| compound | space group | system | functional | remark | result |
|---|---|---|---|---|---|
| CrLa6Ge2S14 | P1 | (010) surface, S-terminated, with S and La beneath, from the bulk band edges | hybrid DFT (HSE06) | - | IP 5.38 eV |
| Ta5B6 | Cmmm | (010) surface, ending in B over Ta, Ta, B and B | DFT (r2SCAN) | - | E_vac − EF 4.89 eV |
| inverse spinel SnZn2O4 | Imma | N replacing O, 8i, frac. coords. 0.23 0.25 0.0, growth conditions minimizing the defect's E_form | r2SCAN with HSE06 band edges | - | ΔEf(q = 0) with the Fermi energy at the VBM 2.79 eV; ΔEf(q = -1) with the Fermi energy at the VBM 4.34 eV |
| BaSi2-type SrGe2 | - | (001) surface, Sr-terminated, with 2 Ge beneath, from the bulk band edges | hybrid DFT (HSE06) | - | EA 2.39 eV |
| Na2H4TeO6 | C2/c | - | r2SCAN+rVV10 | - | E_f -1.39 eV/atom |
| AuTe2Cl | Cmcm | (010) surface, ending in Cl over 2 Te | r2SCAN+rVV10 | - | displacement of surface chlorine atoms away from the middle of the slab -0.16 Å |
| AlMnFe2 | I4mm | dilute Si solute | DFT (r2SCAN) | it replaces Al; with a chemical potential of -0.63 eV for the replaced atom | solution energy relative to the elemental solute -0.77 eV |
| Ge2O3(SO4) | Pmn21 | (010) surface, ending in O (out of 3 O) over S, 2 O (out of 3 O) and O | r2SCAN+rVV10 | - | displacement of surface oxygen atoms away from the middle of the slab 0.21 Å |
| YAgSe2 | P212121 | interstitial H, in the growth that favours it most | r2SCAN with HSE06 band edges | - | ΔEf(q = +1) with the Fermi energy at the VBM 0.68 eV; ΔEf(q = 0) with the Fermi energy at the VBM 2.58 eV; ΔEf(q = -1) with the Fermi energy at the VBM 2.91 eV |
| BaSi(PO4)2 | C2/m | interstitial Ba | hybrid DFT (HSE06) | further charges may be stable | charge-state transition level (2+/0) referenced to the VBM 5.22 eV; charge-state transition level (2+/0) under the CBM 2.17 eV |
| AcCl3 | P63/m | (12-30) surface, Cl-terminated, with Cl, Ac and 2 Cl beneath, from the bulk band edges | hybrid DFT (HSE06) | - | EA 2.35 eV |
| Sn3In4O12 | P1 | F replacing O, 1a site, fractional coordinates 0.08, 0.59, 0.91, growth limit where the defect forms most readily | r2SCAN with HSE06 band edges | further charges may be stable; Its formation energy is below zero at every Fermi level, so either the crystal takes up this defect in bulk, or a competing phase that would limit it isn't listed | ΔEf(q = +1) with the Fermi energy at the VBM -3.00 eV; ΔEf(q = 0) with the Fermi energy at the VBM -0.27 eV |